Calculated properties

According to r2SCAN ΔSCF on r2SCAN+rVV10 geometries, a C atom (in CH3O3S, which has no bond to the surface; bonded to 3 H and S) of reacted MeSO3H (split into CH3O3S (with no bond to the surface) and H (on N)) on fully NH-covered TiN(111), with NH on the N sites that continue the bulk lattice (coverage 1.08 per nm²) (remark: not checked against measurements; an idealized termination; other products may be lower) has an initial-state part of the C 1s shift (relative to C bonded to 3 H and S in gaseous MeSO3H, after adding the adsorbate-free surface's work function) of -2.57 eV.
At the r2SCAN ΔSCF on r2SCAN+rVV10 geometries level, a C atom (in C9H24NO3Si, which has no bond to the surface; bonded to 2 H, O and C; 3.9 Å above the adsorbate-free surface's top heavy atom) of reacted (3-aminopropyl)triethoxysilane (turned into C9H24NO3Si (with H from the slab, with no bond to the surface)) on ruthenium (0001) bearing a complete H adlayer in the fcc positions (coverage 0.63 per nm²) (remark: not checked against measurements; other products may be lower) shows an initial-state part of the C 1s shift (relative to C bonded to 2 H, O and C in gaseous APTES, after adding the adsorbate-free surface's work function) of 1.29 eV.
According to r2SCAN ΔSCF on r2SCAN+rVV10 geometries, a C atom (bonded to 3 H and C; one of 2 alike) of intact adsorbed iPrOH on clean C54-TiSi2(001) (coverage 0.64 per nm²) (remark: not checked against measurements; the thin slab distorts; the surface is metastable, as it has a lower form) has an initial-state part of the C 1s shift (relative to C bonded to 3 H and C in gaseous iPrOH, a mean over 2 such atoms, after adding the adsorbate-free surface's work function) of 1.04 eV.
At the r2SCAN ΔSCF on r2SCAN+rVV10 geometries level, a C atom (in C6H18HfN3; bonded to 3 H and N; one of 6 alike) of the adsorbed product of the step N-H* + Hf(NMe2)4 → N-Hf(NMe2)3* + HNMe2 on θ-TaN(0001), with a full layer of NH in the places of the next N (coverage 1.12 per nm²) (remark: not checked against measurements; an idealized termination; the program warned about the relaxation's electronic state; the slab is probably too thin, so it may be 0.4 eV off; the product may have lower forms) shows an initial-state part of the C 1s shift (relative to C bonded to 3 H and N in gaseous Hf(NMe2)4, a mean over 8 such atoms, after adding the adsorbate-free surface's work function) of -1.05 eV.
According to r2SCAN ΔSCF on r2SCAN+rVV10 geometries, a C atom (bonded to 3 H and C) of intact adsorbed HNEtMe on Cu(111) (clean surface) (coverage 1.14 per nm²) (remark: not checked against measurements) has an initial-state part of the C 1s shift (relative to C bonded to 3 H and C in gaseous HNEtMe, after adding the adsorbate-free surface's work function) of 1.35 eV.
At the r2SCAN ΔSCF on r2SCAN+rVV10 geometries level, a C atom (bonded to 3 H and C) of intact adsorbed acetic acid on bare Cu2O(111) (coverage 0.81 per nm²) (remark: not checked against measurements; another termination may be more stable; the surface is metastable, as it has a lower form; includes a rearrangement of the slab) shows a ΔBE_initial-state(C 1s) vs. C bonded to 3 H and C in AcOH(g) of 0.89 eV.
According to r2SCAN ΔSCF on r2SCAN+rVV10 geometries, a C atom (in C2H5OSb; bonded to 3 H and C) of the adsorbed product of the step O-H* + O-Sb(OEt)2* → (O)2Sb(OEt)* + EtOH (earlier: Sb(OEt)3 binds at O-H and loses OEt as EtOH) on amorphous SiO2 with 4.1 OH per nm² (coverage 0.69 per nm²) (remark: not checked against measurements; one small patch, and a learned potential made the glass; the surface is metastable, as it has a lower form; the product may have lower forms) has an initial-state part of the C 1s shift (relative to C bonded to 3 H and C in gaseous Sb(OEt)3) of 0.26 eV.
At the r2SCAN ΔSCF level, the H interstitial neighboring vanadium on the Si site in 4H-carborundum (#186) (4H polytype, charge +2, on the Si site with 4 C at 1.88 to 1.89 Å, atom: C with 1 H at 1.09 Å and 3 Si at 1.87 Å, 1.1 Å from the defect) (remark: such values missed their lab check) shows an initial-state contribution to the C 1s core-level shift relative to the same site in the perfect crystal of 0.88 eV and a core-hole screening component of the carbon 1s XPS chemical shift vs. the same crystallographic site in the defect-free crystal of 0.10 eV.